- beta-Ta in P42/mnm, (301) surface: DFT (r2SCAN) surface energy per unit area 2.85 J m⁻²; vs measured: Ta (bcc, Im-3m): mean surface energy 2.9 J/m² (value for 0 K)
- Sc4Se3SCl4 in Pm, monoclinic, (001) surface: r2SCAN+D4 surface energy per unit area 0.09 J m⁻²
- Ge2SeS in R3m, rhombohedral, (10-14) surface: r2SCAN+rVV10 surface energy per unit area 0.36 J m⁻²
- W3Zn4BiBa8O24 in Pm-3m, cubic, (221) surface: DFT (r2SCAN) surface energy per unit area 1.04 J m⁻²
- VCaO2 in R-3m, rhombohedral, (10-14) surface: r2SCAN+U surface energy per unit area 1.02 J m⁻²
- PmAl3 in R-3m, (01-12) surface: DFT (r2SCAN) surface energy per unit area 1.21 J m⁻²
- Be3PbO4 in Ama2, orthorhombic, (010) surface: DFT (r2SCAN) surface energy per unit area 0.90 J m⁻²
- Ir7Ta in P4/mmm, tetragonal, (113) surface: DFT (r2SCAN) surface energy per unit area 2.78 J m⁻²
- ZnMgSi2N4 in Pc, monoclinic, (100) surface: r2SCAN+rVV10 surface energy per unit area 2.43 J m⁻²
- Lu4Rb3CsO8 in R-3m, rhombohedral, (10-14) surface: DFT (r2SCAN) surface energy per unit area 1.20 J m⁻²
- Cs3Sr2Ta3O10 in P21/m, (001) surface: r2SCAN+rVV10 surface energy per unit area 0.09 J m⁻²
- InHfPt2 in Fm-3m, cubic, (211) surface: DFT (PBEsol) surface energy per unit area 1.57 J m⁻²
- ZnMoO4 in P2/c, (111) surface: DFT (r2SCAN) surface energy per unit area 0.59 J m⁻²
- Zn2PtTa4 in P6/mmm, hexagonal, (11-22) surface: DFT (r2SCAN) surface energy per unit area 2.47 J m⁻²
- Zn19S18 in P-4m2, tetragonal, (113) surface: DFT (r2SCAN) surface energy per unit area 1.24 J m⁻²
- Zr3N2 in R-3c, rhombohedral, (10-10) surface: DFT (r2SCAN) surface energy per unit area 2.29 J m⁻²